Formula & Space group & System & Functional & Remark & Result \\
\hline
gas-phase dissociative electron attachment e⁻ + La(NH2)(OEt)2 → La(OEt)2⁻ + NH2 & - & - & CCSD(T)//ωB97X-D3(BJ) & not checked against measurements & thermochemical threshold energy at 0 K 3.02 eV \\
Br-Si(100)(2×1) with one Si-Br bond on each dimer atom & - & recoil ejection of Si from the surface, out-of-plane outward kick to Si, recoil energy 17.93 eV, surface bonds 4 Si-Si, 3.31 Å below the highest atom, 1.18 nm² cell, T 0 K, one MD run & r²SCAN molecular dynamics & - & kinetic energy of the Si along the normal (at 4.92 fs) 16.38 eV; kinetic energy of the Si along the normal (at 10.21 fs) 13.58 eV; kinetic energy of the Si along the normal (at 14.98 fs) 12.04 eV; kinetic energy of the Si along the normal (at 21.01 fs) 10.37 eV; kinetic energy of the Si along the normal (at 27.65 fs) 7.57 eV; kinetic energy of the Si along the normal (at 35.64 fs) 4.50 eV \\
MgF2(110) & - & ligand transfer F* + SiHCl(CH3)2 → H* + SiFCl(CH3)2, which hands H to a top Mg atom (originally bonded to 5 F), 1.58 nm² cell & transition-state theory on r²SCAN+rVV10 & this method missed its lab check on barriers; a lower path may exist; the barrier may be largely the molecule's release from another site; the products lie above the transition state & log10 of the rate of crossing the barrier in s⁻¹ (from the gas at 1 Torr, per free site, 150 °C) -7.5; log10 of the rate of crossing the barrier in s⁻¹ (from the gas at 1 Torr, per free site, 250 °C) -6.1; log10 of the rate of crossing the barrier in s⁻¹ (from the gas at 1 Torr, per free site, 350 °C) -5.0; log10 of the rate constant of crossing the barrier in s⁻¹ (from the adsorbed state, 150 °C) -6.8; log10 of the rate constant of crossing the barrier in s⁻¹ (from the adsorbed state, 250 °C) -3.2; log10 of the rate constant of crossing the barrier in s⁻¹ (from the adsorbed state, 350 °C) -0.8 \\
Si diffusion along the Σ7 (321)[-111] symmetric tilt grain boundary in bcc W & - & - & r2SCAN & this method missed its lab check & migration barrier of the pair of substitutional Si and a vacancy on W sites (along [-111]) 2.04 eV; migration barrier of the pair of substitutional Si and a vacancy on W sites (along [1-45]) 3.11 eV; migration barrier of the Si interstitial or interstitialcy (along [-111]) 0.42 eV; migration barrier of the Si interstitial or interstitialcy (along [1-45]) 4.35 eV \\
4H-SiC & - & phosphorus dopant on a carbon site next to a magnesium dopant on a silicon site, charge-state-specific ground-state geometry & r2SCAN & the spin is unsure; not checked against measurements & relaxation volume (charge +1, Fermi level at the valence band top) 17.5 Å³; relaxation volume (charge +1, Fermi level at the conduction band bottom) 17.9 Å³; slope of the formation energy with tensile biaxial strain in the (001) plane (charge +1, Fermi level at the valence band top) -534 meV/%; slope of the formation energy with tensile strain under uniaxial stress along [100] (charge +1, Fermi level at the valence band top, minimum over orientations) -213 meV/%; slope of the formation energy with tensile strain under uniaxial stress along [100] (charge +1, Fermi level at the valence band top, maximum over orientations) -213 meV/% \\
fluorinated monoclinic HfO₂(-111) surface with 18.3 F atoms per nm² & - & one impact of a neutral 50 eV Kr atom, normal impact, in-plane distance from the aim point 1.14 Å for F (height 1.0 Å) and 1.30 Å for Hf (depth 0.5 Å), sample at 0 K, depths referenced to the topmost host atom, negative outward & r²SCAN molecular dynamics & one trajectory, not a mean & kinetic energy of the slab (at 39.3 fs) 12.37 eV; kinetic energy of the slab (at 44.7 fs) 17.79 eV; kinetic energy of the slab (at 97.2 fs) 19.09 eV; kinetic energy of the slab (at 160.2 fs) 13.11 eV; kinetic energy of the slab (at 232.2 fs) 17.63 eV; kinetic energy of the slab (at 274.2 fs) 14.66 eV \\
wurtzite AlN & - & zirconium dopant on an aluminum site, charge -1, spin 1, about C3v symmetry, nucleus: Al with 4 N at 1.85 to 1.92 Å, 3.35 Å from the atom with the most spin, mean of 3 alike & r²SCAN on HSE06 geometries & - & quadrupole coupling eQVzz/h of ²⁷Al -4.55 MHz; net spin on the atom (in its Voronoi cell) 0.011 electrons \\
a single Co adatom on Al(111) under 1.5% of biaxial tension & - & - & r²SCAN+rVV10 & the adatom is metastable, as it's lower once it enters or rearranges the surface; functionals disagree on its spin & distance to the nearest Al atom (at its lowest site) 2.32 Å; height above the clean surface's outermost atom (at its lowest site) 1.50 Å; Bader charge (at its lowest site) -1.45 e; magnitude of its Hirshfeld spin moment (at its lowest site) 1.83 μB \\
amorphous Al3O3N & - & one N2 molecule, at one cell's lowest site, centred 2.08 Å from the nearest atom of the undisturbed glass, closest contact N to O 2.34 Å & rev-vdW-DF2 on r²SCAN+rVV10 geometries & not checked against measurements; a learned potential made the glass; for the intact gas, which may also react with the glass & solution energy (from the free gas, negative if bound) 1.85 eV \\
amorphous indium gallium zinc oxide with an atomic ratio of In:Ga:Zn = 3:1:1 & - & O atom (of a hydroxyl; neighbours In at 2.10 Å (which has 5 O), Zn at 2.24 Å (4 O), In at 2.28 Å (6 O); H at 0.975 Å; 0.97 Å from the defect) at interstitial H (charge -1; as a hydroxyl; nearest metals Ga at 2.5 Å, In at 2.6 Å, In at 2.7 Å, Zn at 2.8 Å and In at 2.8 Å) & r²SCAN ΔSCF & a learned potential made the glass; it may ionize in a larger cell; metals trap two of the electrons, and in HSE06 such forms are almost never as stable as charge +1; without the cell's charged background, about 0.2 eV higher per unit of positive charge & core-level O 1s binding-energy shift (relative to its element's mean in the defect-free film) 0.97 eV \\
the reaction Si2H6* → SiH3SiH2* + H* on Si/Ti-terminated Ti5Si3(0001) & - & - & r²SCAN+rVV10//rev-vdW-DF2 & not checked against measurements; run without spin, with rev-vdW-DF2's change with spin added; the program warned about an electronic state & reaction energy (each species adsorbed separately) -1.51 eV \\
WS₂ & P6₃/mmc & 2H polytype, [0001] uniaxial tension, all other stress components zero & r²SCAN+rVV10 & - & strain energy (at 1% tensile strain) 0.2 meV/atom; strain energy (at 2.5% tensile strain) 1.4 meV/atom; strain energy (at 5% tensile strain) 5.0 meV/atom; strain energy (at 7.5% tensile strain) 9.6 meV/atom; strain energy (at 8.8% tensile strain) 12.1 meV/atom; strain energy (at 10% tensile strain) 14.6 meV/atom \\